Computed values

InGaZnO₄ (amorphous), O atom (bonded to 1 In, 1 Ga and 2 Zn; 2.97 Å from the defect) at interstitial H (charge -1; as H on metal; nearest metals Ga at 1.7 Å, Zn at 1.7 Å, Ga at 3.0 Å, In at 3.3 Å and Ga at 3.4 Å)
functional: DFT-r2SCAN
remark: not checked against measurements; a learned potential made the glass; the structure isn't a minimum in HSE06; usually not the lowest form at this charge; without the cell's charged background, about 0.2 eV higher per unit of positive charge; with the core hole its sign may differ
initial-state O 1s binding energy relative to the average for oxygen in the defect-free film: 0.13 eV
defect-induced initial-state shift in the O 1s binding energy of the same atom: -0.09 eV

o-hafnium oxide [Pca2₁], Sr substituting for Hf
functional: DD-RSH-CAM
emission FWHM at 300 K for electron capture in charge state -1: 0.84 eV

dissociation of adsorbed BH₂I into adsorbed BHI and H on Mo(321)
functional: harmonic transition-state theory on optB88-vdW//rev-vdW-DF2
remark: the same calculation in rev-vdW-DF2 missed its lab check on barriers
log10 k_f(200 °C) in s⁻¹: 6.8
log10 k_f(300 °C) in s⁻¹: 7.9
log10 k_f(400 °C) in s⁻¹: 8.7
log10 of the reverse reaction rate per site in s⁻¹ at unit coverages and 300 °C: 8.3
log10 of the reactive sticking probability at 300 °C: 0.0

rutile GeO2 [P42/mnm], vacancy of Ge next to interstitial H, charge -2, spin 1/2, about Cs symmetry, nucleus: O with 2 Ge at 1.78 Å, 2.79 Å from the atom with the most spin, mean of 2 alike
functional: DFT-HSE06
oxygen-17 hyperfine interaction tensor eigenvalue closest to zero: -3.01 MHz
¹⁷O A-tensor eigenvalue of intermediate magnitude: -3.11 MHz
¹⁷O HFC principal value A_ii (greatest in magnitude): -12.2 MHz
core-polarization contribution to the ¹⁷O isotropic hyperfine coupling constant: 2.25 MHz

α-quartz silica [P3₂21], Ge–F complex (Ge_Si–F_O), charge 0, C1 symmetry
functional: RPBE at r²SCAN's lattice
length of the defect's F-Si bond: 1.590 Å

*Ti(NH₂)I₂ → *Ti(NH)I₂ + *H on the N/Ti-terminated TiN(100) facet
functional: harmonic transition-state theory on rev-vdW-DF2
remark: this method missed its lab check on barriers
log10 k_f(200 °C) in s⁻¹: 4.1
log10 k_f(300 °C) in s⁻¹: 5.6
log10 k_f(400 °C) in s⁻¹: 6.7
log10 of the reverse reaction rate per site in s⁻¹ at unit coverages and 300 °C: 7.6

gaseous SiBr2I2, name: dibromodiiodosilane
functional: ωB97M-V without VV10//ωB97X-D3(BJ)
remark: not checked against measurements
mean electronic polarisability at zero frequency: 20.2 Å^3

SrTiO₃ (strontium titanate) [Pm3̄m], cubic perovskite structure, in shear on (001) along [100], other stresses relaxed
functional: HSE06 on r²SCAN geometries
remark: the same calculation in r2SCAN missed its lab check; in r2SCAN the structure is unstable, or nearly so, even before it's strained; earlier instabilities weren't tested
ideal shear strength (estimated at the r2SCAN peak strain): 32.2 GPa

amorphous Ta2O5, reaction Ta-O + H2 → Ta-H + H-O of one molecule with one Ta-O bond, at one 1.92 Å bond picked for a low transition state, with the attacked Ta bonded to 5 O, and the leaving O to 2 Ta at an angle of 132° to the bond, in the product
functional: r²SCAN+rVV10
remark: a learned potential made the glass; reducing the cations instead may be far more favourable; the attacked bond doesn't fully break
net charge on the attacked Ta by Bader partitioning: 2.83 e
partial charge (Bader) on the leaving O: -1.28 e
AIM charge on the attacking hydrogen atom from the reactant molecule: -0.38 e
partial charge (Bader) on the transferred H: 0.64 e

dissociation of adsorbed CH₃C(CH₂)CHC(CH₂)CH₂ into adsorbed CH₃C(CH)CHC(CH₂)CH₂ and H on Ru(101̄5)
functional: harmonic transition-state theory on optB88-vdW//rev-vdW-DF2
remark: the same calculation in rev-vdW-DF2 missed its lab check on barriers
log10 k_f(200 °C) in s⁻¹: 6.2
log10 k_f(300 °C) in s⁻¹: 7.5
log10 k_f(400 °C) in s⁻¹: 8.4
log10 of the reverse reaction rate per site in s⁻¹ at unit coverages and 300 °C: 7.9

amorphous 5:1:3 indium-gallium-zinc oxide, O atom (bonded to 2 In and 2 Zn; 2.47 Å from the defect) at interstitial H (charge +1; as a hydroxyl; nearest metals Zn at 2.3 Å, In at 2.6 Å, In at 2.7 Å, In at 2.7 Å and Zn at 3.0 Å)
functional: DFT-r2SCAN
remark: not checked against measurements; a learned potential made the glass; without the cell's charged background, about 0.2 eV higher per unit of positive charge; with the core hole its sign may differ
initial-state O 1s binding energy relative to the average for oxygen in the defect-free film: 0.07 eV
defect-induced initial-state shift in the O 1s binding energy of the same atom: 0.25 eV

monoclinic zirconia [P2₁/c], B substituting for Zr, charge -1, B relaxed off the site, like an interstitial beside a vacancy
functional: DFT-r2SCAN
interatomic distance between B and the closest of the oxygen atoms neighboring it or its unrelaxed position: 1.37 Å
k_stretch(B–O) for the O closest to B among those adjacent to it or to its initial site: 24.7 eV/Å²
B–O distance for the 2nd nearest O atom among the neighbors of B and of its initial site: 1.38 Å
longitudinal force constant between B and the 2nd nearest of the O atoms neighboring it or its starting site: 21.8 eV/Å²
boron–oxygen separation (3rd closest O atom neighbouring B or its initial position): 1.40 Å
longitudinal spring constant between boron and its 3rd nearest oxygen atom among the neighbors of its relaxed and initial positions: 18.9 eV/Å²

gaseous HfF(NMe2), name: (dimethylamido)fluorohafnium
functional: binary-encounter-Bethe (BEB) theory on Hartree-Fock orbitals with an ωB97M-V threshold
remark: not checked against measurements; Hartree-Fock's electronic state may differ from DFT's
peak total electron-impact ionisation cross-section: 13.2 Å²
electron impact energy at maximum σ_ion: 72 eV

bare W(110), reaction [C5H4N]* + HfCp(NMe2)3 → NMe2* + [C5H4N]Hf(C5H5)(NMe2)2* (HfCp(NMe2)3 = (cyclopentadienyl)tris(dimethylamido)hafnium) at a full inhibitor layer of pyridine (bound by pyridine → C5H4N* + ½ H2; 4.7 per nm²), 1.48 nm² cell, gas at 10 Pa
functional: transition-state theory on rev-vdW-DF2//r²SCAN+rVV10
remark: not checked against measurements; from a constrained structure, not a true saddle; with estimated vibrations
log10 of the forward rate constant from the adsorbed state (s⁻¹) at 250 °C: -50.7

amorphous In-Ga-Zn oxide (In:Ga:Zn = 4:1:1), O atom (bonded to 2 In and 2 Ga; 2.62 Å from the defect) at interstitial H (charge -1; as a hydroxyl; nearest metals Zn at 2.2 Å, In at 2.4 Å, In at 2.6 Å, Ga at 2.7 Å and Zn at 3.2 Å)
functional: DFT-r2SCAN
remark: not checked against measurements; a learned potential made the glass; the structure isn't a minimum in HSE06; metals trap two of the electrons, and in HSE06 such forms are almost never as stable as charge +1; includes a lasting rearrangement of the glass; without the cell's charged background, about 0.2 eV higher per unit of positive charge; with the core hole its sign may differ
initial-state O 1s binding energy relative to the average for oxygen in the defect-free film: 0.49 eV
defect-induced initial-state shift in the O 1s binding energy of the same atom: 0.34 eV

β-silicon nitride [P6₃/m], Y substituting for Si, charge +1, spin 1, about Cs symmetry, nucleus: Si with 4 N at 1.73 to 1.75 Å, 3.32 Å from the atom with the most spin, mean of 2 alike
functional: PBEsol on HSE06 geometries
atomic spin population (Voronoi partitioning): 0.002 electrons